{"compound": "Co9NbTaTi", "space_group": "Amm2, No. 38", "system": "neutral Va_Co (next to 8 Co, 1 Nb, 1 Ta and 2 Ti), 24-atom cell", "method": "rMS-RPBEl", "mean density of states in a window of roughly ±0.4 eV centred on E_F [states/eV per atom]": 0.954}
{"compound": "Ni3BaGe2", "space_group": "P63/mmc, No. 194", "system": "Ga_Ge, 1 in 12", "method": "HSE06", "mean density of states in a window of roughly ±0.4 eV centred on E_F [states/eV per atom]": 0.456}